Computed values

## rhombohedral In4Pt3 (R-3m, rhombohedral), point defect Cd_In (7-fold site), site fraction 1/16
PBEsol results
N(E) within ~0.4 eV of EF: 0.408 states/eV per atom

## hexagonal C3InTa4 (P6_3/mmc, hexagonal), point defect Pb_In, 25% Pb doping
PBEsol results
N(E) within ~0.4 eV of EF: 0.295 states/eV per atom

## IrAl6Si2 (P31m), Pt substituting for Ir, 1 in 6
v2-sregTM results
remark: doubtful
N(E) within ~0.4 eV of EF: 0.263 states/eV per atom

## monoclinic GaNi2S3 (Cc, monoclinic), neutral point defect Va_S (site 3 of 3), calculated in a cell of 36 atoms
PBEsol results
N(E) within ~0.4 eV of EF: 0.812 states/eV per atom